Crystal  Space group  Method  Result
RuPtCoO6  P-31c  r2SCAN+U  rms displacement at 298 K (Co, c) 0.078 Å; rms displacement at 298 K (Co, perpendicular to c) 0.067 Å; rms displacement at 298 K (Pt, c) 0.062 Å; rms displacement at 298 K (Pt, perpendicular to c) 0.055 Å; rms displacement at 298 K (Ru, c) 0.065 Å; rms displacement at 298 K (Ru, perpendicular to c) 0.060 Å
MnCuLaSe3  P21/m  r2SCAN  rms displacement at 298 K (La, a) 0.100 Å; rms displacement at 298 K (La, b) 0.079 Å; rms displacement at 298 K (La, c) 0.096 Å; rms displacement at 298 K (Cu, a) 0.133 Å; rms displacement at 298 K (Cu, b) 0.119 Å; rms displacement at 298 K (Cu, c) 0.108 Å